r²SCAN run on amorphous Ga₂O₃, O atom (bonded to 3 Ga; 3.24 Å from the defect) at an O vacancy (charge +2; the missing O was bonded to 3 Ga; nearest metals Ga at 2.4 Å, Ga at 2.5 Å, Ga at 2.7 Å, Ga at 3.1 Å and Ga at 3.7 Å) (remark: not checked against measurements; a learned potential made the glass; includes a lasting rearrangement of the glass; without the cell's charged background, about 0.2 eV higher per unit of positive charge; with the core hole its sign may differ) finished: initial-state O 1s binding energy relative to the average for oxygen in the defect-free film = 0.75 eV, initial-state oxygen 1s core-electron binding energy minus that of the same atom without the defect = 0.33 eV
r²SCAN run on amorphous In-Ga-Zn oxide (In:Ga:Zn = 3:1:2), O atom (bonded to 2 In and 2 Zn; 2.70 Å from the defect) at interstitial H (charge -1; as H on metal; nearest metals In at 1.8 Å, Zn at 2.0 Å, Ga at 2.7 Å, In at 2.8 Å and Zn at 2.9 Å) (remark: not checked against measurements; a learned potential made the glass; usually not the lowest form at this charge; includes a lasting rearrangement of the glass; without the cell's charged background, about 0.2 eV higher per unit of positive charge; with the core hole its sign may differ) finished: initial-state O 1s binding energy relative to the average for oxygen in the defect-free film = -0.38 eV, initial-state oxygen 1s core-electron binding energy minus that of the same atom without the defect = -0.18 eV
r²SCAN run on a-GaZnO (Ga:Zn = 1:2), O atom (bonded to 1 Ga and 2 Zn; 3.62 Å from the defect) at an O vacancy (charge +2; the missing O was bonded to 1 Ga and 2 Zn; nearest metals Zn at 2.1 Å, Zn at 2.1 Å, Ga at 2.5 Å, Zn at 2.9 Å and Zn at 3.3 Å) (remark: not checked against measurements; a learned potential made the glass; includes a lasting rearrangement of the glass; without the cell's charged background, about 0.2 eV higher per unit of positive charge; with the core hole its sign may differ) finished: initial-state O 1s binding energy relative to the average for oxygen in the defect-free film = 0.44 eV, initial-state oxygen 1s core-electron binding energy minus that of the same atom without the defect = 0.90 eV
r²SCAN run on amorphous 4:1:1 indium-gallium-zinc oxide, O atom (bonded to 4 In; 3.85 Å from the defect) at interstitial H (charge +1; as a hydroxyl; nearest metals Zn at 2.5 Å, In at 2.6 Å, In at 2.6 Å, In at 3.3 Å and Zn at 3.4 Å) (remark: not checked against measurements; a learned potential made the glass; without the cell's charged background, about 0.2 eV higher per unit of positive charge; with the core hole its sign may differ) finished: initial-state O 1s binding energy relative to the average for oxygen in the defect-free film = -0.14 eV, initial-state oxygen 1s core-electron binding energy minus that of the same atom without the defect = -0.02 eV
r²SCAN run on amorphous 2:1:3 indium-gallium-zinc oxide, O atom (neighbours Ga at 1.84 Å (which has 4 O), Zn at 2.03 Å (4 O), In at 2.17 Å (6 O), In at 2.20 Å (6 O)), non-defective cell, melt-quench realization 3 (remark: not checked against measurements; a learned potential made the glass) finished: initial-state O 1s binding energy relative to the average for oxygen in the defect-free film = -0.01 eV
r²SCAN run on amorphous 1:2:1 indium-gallium-zinc oxide, O atom (neighbours Ga at 1.80 Å (which has 4 O), Ga at 1.97 Å (5 O), Zn at 2.03 Å (4 O), Zn at 2.49 Å (5 O); 2.17 Å from the defect) at an O vacancy (charge +2; the missing O was bonded to 2 Ga and 2 Zn; nearest metals Ga at 2.1 Å, Zn at 2.2 Å, Zn at 2.5 Å, Ga at 2.6 Å and Ga at 3.4 Å) (remark: not checked against measurements; a learned potential made the glass; without the cell's charged background, about 0.2 eV higher per unit of positive charge; with the core hole its sign may differ) finished: initial-state O 1s binding energy relative to the average for oxygen in the defect-free film = 0.54 eV, initial-state oxygen 1s core-electron binding energy minus that of the same atom without the defect = 0.87 eV
r²SCAN run on amorphous Ga-Zn oxide (Ga:Zn = 1:5), O atom (bonded to 1 Ga and 3 Zn; 2.91 Å from the defect) at an O vacancy with one H 2.6 Å away (charge -1; as H on metal; the missing O was bonded to 1 Ga and 2 Zn; the metals nearest to the vacant site are Zn at 1.4 Å, Zn at 1.5 Å, Zn at 1.8 Å, Ga at 2.5 Å and Zn at 2.9 Å) (remark: not checked against measurements; a learned potential made the glass; it may ionize in a larger cell; metals trap two of the electrons, and in HSE06 such forms are almost never as stable as charge +1; without the cell's charged background, about 0.2 eV higher per unit of positive charge; with the core hole its sign may differ) finished: initial-state O 1s binding energy relative to the average for oxygen in the defect-free film = 0.59 eV, initial-state oxygen 1s core-electron binding energy minus that of the same atom without the defect = 0.02 eV
r²SCAN run on a-InZnO (In:Zn = 1:1), O atom (bonded to 4 Zn; 3.36 Å from the defect) at an O vacancy (charge +2; the missing O was bonded to 2 In and 2 Zn; nearest metals Zn at 2.4 Å, In at 2.5 Å, Zn at 2.7 Å, In at 2.8 Å and Zn at 2.9 Å) (remark: not checked against measurements; a learned potential made the glass; without the cell's charged background, about 0.2 eV higher per unit of positive charge; with the core hole its sign may differ) finished: initial-state O 1s binding energy relative to the average for oxygen in the defect-free film = 0.30 eV, initial-state oxygen 1s core-electron binding energy minus that of the same atom without the defect = 0.37 eV
r²SCAN run on a-InGaO (In:Ga = 1:2), O atom (bonded to 2 Ga; 3.26 Å from the defect) at an O vacancy holding two H (charge +2; as one H on metal and a hydroxyl; the missing O was bonded to 3 Ga; nearest metals Ga at 1.8 Å, Ga at 2.3 Å, Ga at 2.7 Å, Ga at 3.0 Å and Ga at 3.0 Å) (remark: not checked against measurements; a learned potential made the glass; without the cell's charged background, about 0.2 eV higher per unit of positive charge; with the core hole its sign may differ) finished: initial-state O 1s binding energy relative to the average for oxygen in the defect-free film = -0.89 eV, initial-state oxygen 1s core-electron binding energy minus that of the same atom without the defect = -0.07 eV
r²SCAN run on amorphous In₂O₃, O atom (bonded to 3 In; 2.54 Å from the defect) at an O vacancy holding one H (charge -1; as H on metal; the missing O was bonded to 4 In; nearest metals In at 1.9 Å, In at 2.2 Å, In at 2.4 Å, In at 2.4 Å and In at 3.4 Å) (remark: not checked against measurements; a learned potential made the glass; it may ionize in a larger cell; metals trap two of the electrons, and in HSE06 such forms are almost never as stable as charge +1; includes a lasting rearrangement of the glass; without the cell's charged background, about 0.2 eV higher per unit of positive charge; with the core hole its sign may differ) finished: initial-state O 1s binding energy relative to the average for oxygen in the defect-free film = -0.27 eV, initial-state oxygen 1s core-electron binding energy minus that of the same atom without the defect = -0.01 eV
r²SCAN run on a-InGaO (In:Ga = 1:1), O atom (bonded to 2 In and 2 Ga; 3.81 Å from the defect) at interstitial H (charge -1; as H on metal; nearest metals Ga at 1.6 Å, In at 2.0 Å, Ga at 2.7 Å, In at 2.7 Å and Ga at 3.3 Å) (remark: not checked against measurements; a learned potential made the glass; usually not the lowest form at this charge; without the cell's charged background, about 0.2 eV higher per unit of positive charge; with the core hole its sign may differ) finished: initial-state O 1s binding energy relative to the average for oxygen in the defect-free film = 0.07 eV, initial-state oxygen 1s core-electron binding energy minus that of the same atom without the defect = -0.11 eV
r²SCAN run on a-GaZnO (Ga:Zn = 5:1), O atom (bonded to 3 Ga and 1 Zn; to 2 Ga and 1 Zn without the defect; 2.65 Å from the defect) at an O vacancy (charge 0; the missing O was bonded to 3 Ga; nearest metals Ga at 1.3 Å, Ga at 1.4 Å, Ga at 3.0 Å, Ga at 3.2 Å and Ga at 3.5 Å) (remark: not checked against measurements; a learned potential made the glass; includes a lasting rearrangement of the glass; with the core hole its sign may differ) finished: initial-state O 1s binding energy relative to the average for oxygen in the defect-free film = 0.49 eV, initial-state oxygen 1s core-electron binding energy minus that of the same atom without the defect = 1.03 eV
r²SCAN run on amorphous 1:1:2 indium-gallium-zinc oxide, O atom (bonded to 2 Ga and 1 Zn; 3.14 Å from the defect) at an O vacancy holding one H (charge -1; as H on metal; the missing O was bonded to 2 Ga and 1 Zn; nearest metals Ga at 1.5 Å, Ga at 1.7 Å, Zn at 2.1 Å, Zn at 3.2 Å and Zn at 3.4 Å) (remark: not checked against measurements; a learned potential made the glass; metals trap two of the electrons, and in HSE06 such forms are almost never as stable as charge +1; without the cell's charged background, about 0.2 eV higher per unit of positive charge; with the core hole its sign may differ) finished: initial-state O 1s binding energy relative to the average for oxygen in the defect-free film = 0.57 eV, initial-state oxygen 1s core-electron binding energy minus that of the same atom without the defect = 0.01 eV
r²SCAN run on amorphous 3:2:1 indium-gallium-zinc oxide, O atom (bonded to 3 In and 1 Zn; 2.98 Å from the defect) at an O vacancy (charge +2; the missing O was bonded to 1 In and 2 Ga; nearest metals Ga at 1.7 Å, In at 2.3 Å, Ga at 2.9 Å, Ga at 3.0 Å and In at 3.5 Å) (remark: not checked against measurements; a learned potential made the glass; without the cell's charged background, about 0.2 eV higher per unit of positive charge; with the core hole its sign may differ) finished: initial-state O 1s binding energy relative to the average for oxygen in the defect-free film = 0.79 eV, initial-state oxygen 1s core-electron binding energy minus that of the same atom without the defect = 0.21 eV
r²SCAN run on amorphous 2:3:1 indium-gallium-zinc oxide, O atom (bonded to 1 In, 2 Ga and 1 Zn; 2.55 Å from the defect) at an O vacancy (charge 0; the missing O was bonded to 1 In and 2 Ga; nearest metals Ga at 1.5 Å, In at 1.9 Å, Ga at 2.4 Å, Ga at 3.3 Å and Ga at 3.7 Å) (remark: not checked against measurements; a learned potential made the glass; with the core hole its sign may differ) finished: initial-state O 1s binding energy relative to the average for oxygen in the defect-free film = 0.71 eV, initial-state oxygen 1s core-electron binding energy minus that of the same atom without the defect = 0.08 eV
r²SCAN run on amorphous In-Ga-Zn oxide (In:Ga:Zn = 1:1:4), O atom (bonded to 1 In, 1 Ga and 1 Zn; 2.75 Å from the defect) at interstitial H (charge -1; as H on metal; nearest metals Zn at 1.6 Å, Zn at 1.8 Å, Zn at 2.7 Å, Zn at 3.0 Å and Ga at 3.1 Å) (remark: not checked against measurements; a learned potential made the glass; usually not the lowest form at this charge; without the cell's charged background, about 0.2 eV higher per unit of positive charge; with the core hole its sign may differ) finished: initial-state O 1s binding energy relative to the average for oxygen in the defect-free film = 0.13 eV, initial-state oxygen 1s core-electron binding energy minus that of the same atom without the defect = -0.08 eV
r²SCAN run on amorphous InGaZnO₄ with a low mass density of 5.53 g cm⁻³, O atom (bonded to 1 Ga and 2 Zn; 3.44 Å from the defect) at two interstitial H from a split H2 (charge 0; as one H on metal and a hydroxyl; the metals nearest to either H are Zn at 1.7 Å, Zn at 1.7 Å, Zn at 2.3 Å, Ga at 2.4 Å and Ga at 2.6 Å) (remark: not checked against measurements; a learned potential made the glass; with the core hole its sign may differ) finished: initial-state O 1s binding energy relative to the average for oxygen in the defect-free film = -0.19 eV, initial-state oxygen 1s core-electron binding energy minus that of the same atom without the defect = 0.27 eV
r²SCAN run on a-InZnO (In:Zn = 2:1), O atom (bonded to 3 In and 1 Zn; 3.88 Å from the defect) at an O vacancy (charge +2; the missing O was bonded to 2 In and 1 Zn; nearest metals In at 2.1 Å, Zn at 2.4 Å, In at 3.0 Å, Zn at 3.0 Å and In at 3.2 Å) (remark: not checked against measurements; a learned potential made the glass; includes a lasting rearrangement of the glass; without the cell's charged background, about 0.2 eV higher per unit of positive charge; with the core hole its sign may differ) finished: initial-state O 1s binding energy relative to the average for oxygen in the defect-free film = 0.18 eV, initial-state oxygen 1s core-electron binding energy minus that of the same atom without the defect = 0.01 eV
r²SCAN run on amorphous In-Zn oxide (In:Zn = 1:2), O atom (bonded to 2 In and 2 Zn; 3.01 Å from the defect) at an O vacancy holding one H (charge +1; as H on metal; the missing O was bonded to 3 Zn; nearest metals Zn at 1.7 Å, Zn at 1.8 Å, Zn at 2.7 Å, Zn at 2.9 Å and Zn at 3.2 Å) (remark: not checked against measurements; a learned potential made the glass; without the cell's charged background, about 0.2 eV higher per unit of positive charge; with the core hole its sign may differ) finished: initial-state O 1s binding energy relative to the average for oxygen in the defect-free film = 0.22 eV, initial-state oxygen 1s core-electron binding energy minus that of the same atom without the defect = -0.07 eV
r²SCAN run on amorphous 1:4:1 indium-gallium-zinc oxide, O atom (bonded to 3 Ga; 2.89 Å from the defect) at an O vacancy (charge +2; the missing O was bonded to 1 In, 2 Ga and 1 Zn; nearest metals Ga at 1.9 Å, Zn at 2.2 Å, In at 2.3 Å, Ga at 2.4 Å and Ga at 3.5 Å) (remark: not checked against measurements; a learned potential made the glass; includes a lasting rearrangement of the glass; without the cell's charged background, about 0.2 eV higher per unit of positive charge; with the core hole its sign may differ) finished: initial-state O 1s binding energy relative to the average for oxygen in the defect-free film = 0.28 eV, initial-state oxygen 1s core-electron binding energy minus that of the same atom without the defect = 0.20 eV
r²SCAN run on amorphous 2:1:2 indium-gallium-zinc oxide, interstitial H (charge +1) (remark: not checked against measurements; a learned potential made the glass; without the cell's charged background, about 0.2 eV higher per unit of positive charge; with the core hole its sign may differ; some sites aren't minima in HSE06; some sites include a lasting rearrangement of the glass) finished: O 1s core-level shift ΔE_B in the initial-state approximation, averaged over O within 4 Å of the defect excluding hydroxyl groups and referenced to those atoms without the defect (mean value for 28 sites) = 0.08 eV, initial-state O 1s binding energy shift (averaged over non-hydroxyl O within 4 Å of the defect, relative to the same atoms in the defect-free structure, minimum of 28 sites) = -0.14 eV, ΔBE(O 1s) (initial state, with defect minus without for the same atoms, mean over non-OH O at r ≤ 4 Å from the defect, max over 28 sites) = 0.22 eV
r²SCAN run on a-InGaO (In:Ga = 2:1), O atom (bonded to 3 In and 1 Ga; 2.95 Å from the defect) at interstitial H (charge +1; as a hydroxyl; nearest metals In at 2.3 Å, In at 2.5 Å, In at 2.8 Å, In at 2.8 Å and In at 2.8 Å) (remark: not checked against measurements; a learned potential made the glass; without the cell's charged background, about 0.2 eV higher per unit of positive charge; with the core hole its sign may differ) finished: initial-state O 1s binding energy relative to the average for oxygen in the defect-free film = 0.48 eV, initial-state oxygen 1s core-electron binding energy minus that of the same atom without the defect = 0.09 eV
r²SCAN run on amorphous 5:1:3 indium-gallium-zinc oxide, O atom (neighbours Zn at 1.96 Å (which has 3 O), Zn at 2.05 Å (5 O), In at 2.13 Å (6 O), In at 2.28 Å (5 O); 2.53 Å from the defect) at an O vacancy with one H 3.0 Å away (charge -1; as H on metal; the missing O was bonded to 1 Ga and 2 Zn; the metals nearest to the vacant site are Ga at 1.6 Å, Zn at 1.7 Å, Zn at 2.0 Å, Zn at 3.0 Å and Zn at 3.2 Å) (remark: not checked against measurements; a learned potential made the glass; it may ionize in a larger cell; metals trap two of the electrons, and in HSE06 such forms are almost never as stable as charge +1; without the cell's charged background, about 0.2 eV higher per unit of positive charge; with the core hole its sign may differ) finished: initial-state O 1s binding energy relative to the average for oxygen in the defect-free film = -0.45 eV, initial-state oxygen 1s core-electron binding energy minus that of the same atom without the defect = -0.70 eV
r²SCAN run on a-InGaO (In:Ga = 3:1), O atom (bonded to 4 In; to 3 In without the defect; 3.30 Å from the defect) at an O vacancy (charge +2; the missing O was bonded to 2 In and 1 Ga; nearest metals Ga at 2.0 Å, In at 2.5 Å, In at 3.0 Å, In at 3.2 Å and Ga at 3.4 Å) (remark: not checked against measurements; a learned potential made the glass; includes a lasting rearrangement of the glass; without the cell's charged background, about 0.2 eV higher per unit of positive charge; with the core hole its sign may differ) finished: initial-state O 1s binding energy relative to the average for oxygen in the defect-free film = -0.50 eV, initial-state oxygen 1s core-electron binding energy minus that of the same atom without the defect = 0.06 eV